{"compound": "scandium indium aluminum nitride (ScInAlN3)", "space_group": "P3m1", "method": "QSGW", "computed E_gap [eV]": 3.38}
{"compound": "ordered In0.75Ga0.25Te0.25S0.75", "space_group": "Pm", "method": "hybrid DFT (HSE06)", "computed E_gap [eV]": 1.80}
{"compound": "B2NP", "space_group": "R3m", "method": "SOGGA", "computed E_gap [eV]": 0.00}
{"compound": "NaBaAgSnTe3S", "space_group": "P1", "method": "SCAN", "computed E_gap [eV]": 1.16}
{"compound": "rock-salt ZnO", "space_group": "Fm-3m", "method": "AM05", "computed E_gap [eV]": 0.93, "experiment": "ZnO (wurtzite, P63mc): band gap 3.2 eV"}
{"compound": "AgTlSSe", "space_group": "I212121", "method": "hybrid DFT (HSE06)", "computed E_gap [eV]": 0.32}
{"compound": "Mo4Se3", "space_group": "R-3m", "system": "on the lattice of Bi4Se3", "method": "hybrid DFT (HSE06)", "computed E_gap [eV]": 0.00}
{"compound": "MgHg3SeTe3", "space_group": "R3m", "system": "+1.6% biaxial strain in the (0001) plane", "method": "HISS", "computed E_gap [eV]": 0.52}